Computed values

Q: What does r2SCAN give for RuAl2 intermetallic [No. 70]?
A: The calculated lowest direct bandgap is 1.327 eV.